DFT results

crystal  space group  theory  energy of formation [eV per atom]
Dy<sub>6</sub>IrO<sub>12</sub>  R-3  r²SCAN+rVV10  -3.34
GaAlN<sub>2</sub>  P3m1  r²SCAN+rVV10  -1.19
Sr2La8GeSi5O26  P1  r²SCAN  -3.47
RbCdBi  P4/nmm  r²SCAN+rVV10  -0.42
MgZnSe<sub>2</sub>  I-42d  r²SCAN  -1.15
ScPtSn  P-62c  r²SCAN+rVV10  -1.10
Hf3Al3C5  P63/mmc  r²SCAN  -0.71
MgZr<sub>63</sub>  Im-3m  r²SCAN  0.12
Ca3In2O6  Pmc21  HSE  -2.36
HoPt<sub>2</sub>Si  Pnma  r²SCAN  -1.26
InGaTe  P2<sub>1</sub>/m  rev-vdW-DF2  -0.18
HfPd<sub>12</sub>Sn<sub>3</sub>  P4/mmm  r²SCAN  -0.60